{"compound": "LuVN2", "space_group": "#194", "method": "SCAN+rVV10", "volume [Å³ per atom]": 10.5}